{"formula": "monoclinic Nb3PtO8", "sg": "Cm, no. 8", "xc": "DFT (PBEsol)", "formation energy [eV/atom]": -2.14}
{"formula": "orthorhombic Ta3B4", "sg": "Immm, no. 71", "case": "biaxially strained by +2.4% in the (001) plane", "xc": "DFT (r2SCAN)", "density of states within about 0.2 eV of the Fermi level [states/eV per atom]": 0.266, "energy relative to the unstrained cell [meV/atom]": 22.90, "mean in-plane stress, positive in tension [GPa]": 14.26}